DFT results

| Formula | Space group | Theory | Result |
|---|---|---|---|
| PbCu6O8 | Fm-3m | r2SCAN | degree of spin polarisation of a current flowing in the best direction 0.0 %; largest altermagnetic band splitting 0.00 eV; avg. altermagnetic splitting ΔE_avg 0.000 eV; stabilization energy of the best altermagnetic state over the best non-altermagnetic state -1.4 meV per magnetic atom |
| LiMnN2 | Pna2_1 | r2SCAN | degree of spin polarisation of a current flowing in the best direction 0.0 %; largest altermagnetic band splitting 0.00 eV; avg. altermagnetic splitting ΔE_avg 0.000 eV; stabilization energy of the best altermagnetic state over the best non-altermagnetic state -13.1 meV per magnetic atom |
| cubic perovskite BaRuO3 | Pm-3m | r2SCAN+rVV10 | degree of spin polarisation of a current flowing in the best direction 0.0 %; largest altermagnetic band splitting 0.00 eV; avg. altermagnetic splitting ΔE_avg 0.000 eV |
| Ni2(PO4)F | C2/m | r2SCAN+U | degree of spin polarisation of a current flowing in the best direction 0.0 %; largest altermagnetic band splitting 0.00 eV; avg. altermagnetic splitting ΔE_avg 0.000 eV; stabilization energy of the best altermagnetic state over the best non-altermagnetic state -6.1 meV per magnetic atom |
| NiFeReO6 | P-42_1m | r2SCAN+U | degree of spin polarisation of a current flowing in the best direction 0.0 %; largest altermagnetic band splitting 0.00 eV; avg. altermagnetic splitting ΔE_avg 0.000 eV; stabilization energy of the best altermagnetic state over the best non-altermagnetic state -0.6 meV per magnetic atom |
| beta-Fe2O(PO4) | I4_1/amd | r2SCAN | degree of spin polarisation of a current flowing in the best direction 93 %; largest altermagnetic band splitting 0.78 eV; avg. altermagnetic splitting ΔE_avg 0.287 eV; stabilization energy of the best altermagnetic state over the best non-altermagnetic state 39.9 meV per magnetic atom |
| Y2MnFeO6 | P2_1/c | r2SCAN+U | degree of spin polarisation of a current flowing in the best direction 0.0 %; largest altermagnetic band splitting 0.00 eV; avg. altermagnetic splitting ΔE_avg 0.000 eV; stabilization energy of the best altermagnetic state over the best non-altermagnetic state -19.9 meV per magnetic atom |
| Li4FeCl6F | F-43m | r2SCAN+U | degree of spin polarisation of a current flowing in the best direction 0.0 %; largest altermagnetic band splitting 0.00 eV; avg. altermagnetic splitting ΔE_avg 0.000 eV |
| Cs2KMoF6 | Fm-3m | r2SCAN | degree of spin polarisation of a current flowing in the best direction 0.0 %; largest altermagnetic band splitting 0.00 eV; avg. altermagnetic splitting ΔE_avg 0.000 eV |
| MnCoGa2 | P42/mnm | r2SCAN | degree of spin polarisation of a current flowing in the best direction 0.0 %; largest altermagnetic band splitting 0.00 eV; avg. altermagnetic splitting ΔE_avg 0.000 eV; stabilization energy of the best altermagnetic state over the best non-altermagnetic state -14.3 meV per magnetic atom |
| nickel(II) stannate | R-3 | r2SCAN+U | degree of spin polarisation of a current flowing in the best direction 0.0 %; largest altermagnetic band splitting 0.00 eV; avg. altermagnetic splitting ΔE_avg 0.000 eV |
| Na3MnO4 | Pmn2_1 | r2SCAN | degree of spin polarisation of a current flowing in the best direction 0.0 %; largest altermagnetic band splitting 0.00 eV; avg. altermagnetic splitting ΔE_avg 0.000 eV; stabilization energy of the best altermagnetic state over the best non-altermagnetic state -1.3 meV per magnetic atom |
| Mn2Sb2Te5 | P6_3/mmc | r2SCAN | degree of spin polarisation of a current flowing in the best direction 0.0 %; largest altermagnetic band splitting 0.00 eV; avg. altermagnetic splitting ΔE_avg 0.000 eV; stabilization energy of the best altermagnetic state over the best non-altermagnetic state -0.7 meV per magnetic atom |
| CoFeO2 | I4_1/amd | r2SCAN+U | degree of spin polarisation of a current flowing in the best direction 0.0 %; largest altermagnetic band splitting 0.00 eV; avg. altermagnetic splitting ΔE_avg 0.000 eV; stabilization energy of the best altermagnetic state over the best non-altermagnetic state -57.1 meV per magnetic atom |
| Na4AgVCl8 | Cmmm | r2SCAN+rVV10 | degree of spin polarisation of a current flowing in the best direction 0.0 %; largest altermagnetic band splitting 0.00 eV; avg. altermagnetic splitting ΔE_avg 0.000 eV |
| Sr3NiRu2O9 | C2/c | r2SCAN | degree of spin polarisation of a current flowing in the best direction 0.0 %; largest altermagnetic band splitting 0.00 eV; avg. altermagnetic splitting ΔE_avg 0.000 eV; stabilization energy of the best altermagnetic state over the best non-altermagnetic state -1.1 meV per magnetic atom |